Simulation summary

With DFT-r2SCAN, we obtain for Ta4SnC2As (P-6m2) a room-temperature resistivity of 26.0 μΩ·cm.

With DFT-r2SCAN, we obtain for AgLaSi (I4_1md, tetragonal) ((001) biaxial strain, ε = -1.2%) (remark: without LO-TO splitting) a highest Γ-point phonon frequency of 295 cm⁻¹.

With SevenNet-0 (machine-learned potential), we obtain for Ba4SeTe3 (Cmmm) a ΔH_f of -1.89 eV/atom.

With MS-B86bl, we obtain for GaPd3Ca2 (R-3m, rhombohedral) a ΔH_f of -0.77 eV/atom.

Calculations on Ga4NP2Sb (P-4m2, tetragonal) with DFT-r2SCAN yield a softest optical mode frequency at q = 0 (negative if unstable) of 57.60 cm⁻¹.

Calculations on Zn2CaCs2Se3S (Cm, monoclinic) with DFT-PBEsol yield a Debye temperature (elastic) of 211.4 K.

With r²SCAN+rVV10, we obtain for Al3GaN3P (P3m1, trigonal) a DOS near E_F (about ±0.2 eV) of 0.132 states/eV per atom.

Calculations on TiFeTe (F-43m) with DFT-r2SCAN yield a cell length a of 5.844 Å, a ρ of 7.700 g/cm3 and an average nearest-neighbor distance of 2.530 Å.

With r²SCAN+SOC, we obtain for TiW4 (R-3m) a computed band-gap energy of 0.00 eV.

Calculations on CuBaAs2 (Cmcm, orthorhombic) with DFT-r2SCAN yield a maximum distance from Cu to its first-shell neighbors of 2.588 Å.

Calculations on BaLu2S4 (Fd-3m) with MS0 yield a ΔH_f of -2.18 eV/atom.

Calculations on Ni2Nb (I4/mmm, tetragonal) with vdW-DF3-opt1 yield a softest optical mode frequency at q = 0 (negative if unstable) of 185.0 cm⁻¹.

Calculations on AlZnB4 (P6/mmm, hexagonal) with DFT-r2SCAN yield a DOS near E_F (about ±0.2 eV) of 0.120 states/eV per atom.

With DFT-HSE06, we obtain for ZnPd3 (Pm-3m, cubic) (remark: doubtful) a DOS near E_F (about ±0.2 eV) of 0.679 states/eV per atom and a mean Fermi speed of 4.338 10⁵ m/s.

With DFT-r2SCAN, we obtain for SnGe (P-6m2, hexagonal) a cell length a of 4.316 Å, a lattice constant c of 7.138 Å, a ρ of 5.519 g/cm3, an average nearest-neighbor distance of 2.566 Å and an average distance from Ge to its 4 nearest neighbors of 2.608 Å.

With DFT-PBEsol, we obtain for LaCaAsSe (R3m, rhombohedral) an elastic stiffness c13 of 38.38 GPa, an elastic stiffness c33 of 85.91 GPa, an elastic stiffness c44 of 41.91 GPa, a Poisson's ratio from the Hill-averaged bulk and shear moduli of 0.245, an aggregate compressional wave velocity V_P of 4.526 km s⁻¹ and a shear sound speed (polycrystalline) of 2.631 km s⁻¹.